Compound & Symmetry & System & Method & Remark & Result \\
\hline
monoclinic W2TaKTe3 & P2_1/m, #11 & - & r²SCAN+rVV10 & - & total magnetic moment per atom 0.00 μ_B/atom \\
orthorhombic NiDy2Si6 & Cmce, #64 & - & DFT-r2SCAN & - & volume per atom 17.2 Å³/atom \\
tetragonal MgRaGe & P4/nmm, #129 & - & DFT-r2SCAN & - & B_0 31 GPa \\
Mg11Zn4CrS16 & I4/mmm & (100) surface & DFT-r2SCAN & - & γ_surf 0.47 J m⁻² \\
CsGe2SiAsP2 & C2/m & - & r²SCAN+rVV10 & - & B_0 27 GPa \\
orthorhombic MoP2 & Pnma, #62 & - & DFT-r2SCAN & - & formation enthalpy -0.39 eV/atom \\
YbRh2Ge2 & P4/nmm & - & DFT-PBEsol & - & shear modulus G 34 GPa; modulus of elasticity in tension 95 GPa \\
rhombohedral RhPt7O15Cl(12-32) surface & R3, #146 & - & DFT-r2SCAN & - & γ_surf 1.40 J m⁻² \\
monoclinic TlOHF2 & C2, #5 & - & r²SCAN+rVV10 & - & volume per atom 12.3 Å³/atom \\
trigonal ThAcO2N & P-3m1, #164 & - & r²SCAN+rVV10 & - & B_0 130 GPa \\
monoclinic Nd8O9Se3(22-1) surface & P2_1/m, #11 & - & DFT-r2SCAN & - & γ_surf 0.69 J m⁻² \\
monoclinic Pt2PbSrO6 & P2_1/m, #11 & - & DFT-r2SCAN & - & volume per atom 14.2 Å³/atom \\
TiAs2O5 & C2 & - & DFT-HSE06 & - & volume per atom 21.6 Å³/atom \\
rhombohedral MgSc2N & R-3m, #166 & - & DFT-r2SCAN & - & formation enthalpy -1.07 eV/atom \\
tetragonal PdRe3Ta4(201) surface & P4/mmm, #123 & - & DFT-r2SCAN & - & work function Φ 4.28 eV \\
tetragonal Ti16PtSr15O48 & I4mm, #107 & - & DFT-r2SCAN & - & B_0 147 GPa \\
Co3Ge2 & Pnma & - & DFT-PBEsol & - & formation enthalpy -0.25 eV/atom \\
orthorhombic AlZn5Re(011) surface & Immm, #71 & - & RPBE & - & E_ads(Cl) from RPBE -1.53 eV; ΔE_ads(OH) at the RPBE level -0.60 eV; RPBE adsorption energy difference ΔE_Cl − ΔE_OH -0.93 eV \\
monoclinic Hf2Sc2SrN5 & C2/m, #12 & - & DFT-r2SCAN & - & calculated density 7.98 g/cm³; decomposition energy ΔE_d (compound minus competing phases) 93 meV per atom; cohesive energy E_c 6.52 eV/atom; density of states at the Fermi level 0.15 per eV per atom \\
monoclinic GaAsO4(101) surface & P2/c, #13 & - & band alignment in G0W0 (on r²SCAN's bands) & - & ionization energy (G0W0) 10.25 eV; depth of the G0W0 conduction band minimum below the vacuum level at the most stable surface 3.76 eV \\
orthorhombic Ni2Nb3Si(112) surface & Cmcm, #63 & no spin & DFT-r2SCAN & - & work function Φ 4.18 eV \\
tetragonal Tl9NaTe6 & I4/m, #87 & - & DFT-r2SCAN & - & volume per atom 32.5 Å³/atom \\
cubic Al8YLa7O24(211) surface & Pm-3m, #221 & - & DFT-r2SCAN & may be polar & γ_surf 1.89 J m⁻² \\
trigonal WTiCS2 & P3m1, #156 & - & r²SCAN+rVV10 & - & calculated density 6.95 g/cm³; decomposition energy ΔE_d (compound minus competing phases) 64 meV per atom; cohesive energy E_c 6.41 eV/atom \\